DFT results

elementary step TaI5* + * → TaI4* + I* on Al3Ta(110) with Al termination | rev-vdW-DF2 | length of the breaking Ta-I bond in the transition state 3.58 Å | imaginary frequency of the transition state (magnitude, rigid slab) 28 cm-1 | q_ads(TS), net Bader charge -1.92 e | zero-point energy contribution to the forward activation barrier -0.01 eV